According to PET-OMAD-S (machine-learned potential), Sn₇Ge₂Si₅ (space group R3m) has a Hill shear modulus of 24.86 GPa, a VRH Young's modulus of 64.74 GPa, a C11 of 91.39 GPa, a C12 of 37.00 GPa, a C13 of 32.69 GPa and a C33 of 102.9 GPa. According to PET-MAD-S 1.6 (machine-learned potential), CsRbMgI4 (space group Cmcm) has a Hill shear modulus of 6.59 GPa, a VRH Young's modulus of 16.79 GPa, a largest normal-mode wavenumber at the simulation cell's Brillouin-zone center of 211.8 cm^-1, an energy relative to the ordered I4mm structure of 0.468 meV per atom, a Hill-averaged Poisson ratio of 0.274 and a longitudinal sound speed in the polycrystalline material of 2.324 km s⁻¹. At the PET-OMat-S (machine-learned potential) level, NiIr₂Mo₃Si₃ (space group P3m1) shows a Hill shear modulus of 31.55 GPa, a VRH Young's modulus of 89.51 GPa, a C11 of 211.3 GPa, a C12 of 171.8 GPa, a C13 of 152.8 GPa and a C33 of 273.8 GPa. According to PET-OMat-S (machine-learned potential), Ga₄NiMn (space group P4/mmm) has a Hill shear modulus of 39.54 GPa, a VRH Young's modulus of 104.7 GPa, a C11 of 163.6 GPa, a C12 of 47.24 GPa, a C13 of 66.72 GPa and a C33 of 216.7 GPa. According to PET-OMAD-S (machine-learned potential), HgBeGe₂P₄ (space group I4̄) has a Hill shear modulus of 44.47 GPa, a VRH Young's modulus of 112.8 GPa, a C11 of 121.5 GPa, a C12 of 61.50 GPa, a C13 of 60.22 GPa and a C33 of 122.7 GPa. According to PET-OMat-S (machine-learned potential), Ni₅TiAs (space group P4/mmm) has a Hill shear modulus of 69.59 GPa, a VRH Young's modulus of 183.9 GPa, a C11 of 236.8 GPa, a C12 of 137.0 GPa, a C13 of 142.1 GPa and a C33 of 225.4 GPa. At the PET-OMat-S (machine-learned potential) level, MoHf₄ (space group R3̄m) shows a Hill shear modulus of 40.78 GPa, a VRH Young's modulus of 109.2 GPa, a C11 of 175.6 GPa, a C12 of 93.38 GPa, a C13 of 74.28 GPa and a C33 of 178.5 GPa. At the GGA-PBEsol level, ordered TaNiAl₀.₅In₀.₅ (space group P4̄m2) shows a Hill shear modulus of 85.67 GPa, a VRH Young's modulus of 219.5 GPa, a C11 of 281.4 GPa, a C12 of 118.1 GPa, a C13 of 102.7 GPa and a C33 of 295.3 GPa. According to GGA-PBEsol, HgCd₂Se₂Te (space group P3m1) has a Hill shear modulus of 14.23 GPa, a VRH Young's modulus of 38.83 GPa, a C11 of 71.92 GPa, a C12 of 38.69 GPa, a C13 of 33.77 GPa and a C33 of 74.80 GPa. According to PET-OMat-S (machine-learned potential), Cd3Mg2Se3TeS (space group Cm) has a Hill shear modulus of 15.85 GPa, a VRH Young's modulus of 42.39 GPa, a Hill-averaged Poisson ratio of 0.337, a longitudinal sound speed in the polycrystalline material of 3.794 km s⁻¹, a transverse acoustic velocity v_T in polycrystalline form of 1.882 km s⁻¹ and a Debye temperature from elastic constants of 204.6 K. According to r²SCAN, Ag₆LaSi₂ (space group P4/mmm) (remark: doubtful) has a Hill shear modulus of 32.36 GPa, a VRH Young's modulus of 87.39 GPa, a C33 of 114.5 GPa, a Hill-averaged Poisson ratio of 0.350, a longitudinal sound speed in the polycrystalline material of 4.115 km s⁻¹ and a transverse acoustic velocity v_T in polycrystalline form of 1.975 km s⁻¹. At the GGA-PBEsol level, GaHg₂CsTe₄ (space group I222) (using the CsHg₂InTe₄ cell parameters) shows a Hill shear modulus of 6.43 GPa, a VRH Young's modulus of 16.08 GPa, a Hill-averaged Poisson ratio of 0.249, a longitudinal sound speed in the polycrystalline material of 1.796 km s⁻¹ and a transverse acoustic velocity v_T in polycrystalline form of 1.038 km s⁻¹. According to SevenNet-l3i5 (machine-learned potential), Ta₆Te (space group C2/c) has a Hill shear modulus of 33.97 GPa, a VRH Young's modulus of 94.80 GPa, a Hill-averaged Poisson ratio of 0.395, a longitudinal sound speed in the polycrystalline material of 3.697 km s⁻¹, a transverse acoustic velocity v_T in polycrystalline form of 1.539 km s⁻¹ and a Debye temperature from elastic constants of 190.8 K. At the PET-OMAD-S (machine-learned potential) level, Hf4ZnGaN2 (space group P-6m2) shows a Hill shear modulus of 80.84 GPa, a VRH Young's modulus of 205.7 GPa, a C11 of 254.8 GPa, a C12 of 97.81 GPa, a C13 of 104.0 GPa and a C33 of 233.1 GPa. According to MACE-MPA-0 (machine-learned potential), Ir4CuNi3 (space group P-1) has a Hill shear modulus of 108.7 GPa, a VRH Young's modulus of 287.5 GPa, a largest normal-mode wavenumber at the simulation cell's Brillouin-zone center of 233.6 cm^-1, an energy relative to the ordered Fmm2 structure of 1.375 meV per atom, a Hill-averaged Poisson ratio of 0.323 and a longitudinal sound speed in the polycrystalline material of 5.073 km s⁻¹. According to SevenNet-l3i5 (machine-learned potential), AgMnF₆ (space group R3̄) has a Hill shear modulus of 11.23 GPa, a VRH Young's modulus of 28.89 GPa, a C11 of 31.77 GPa, a C12 of 9.74 GPa, a C13 of 20.79 GPa and a C33 of 52.65 GPa.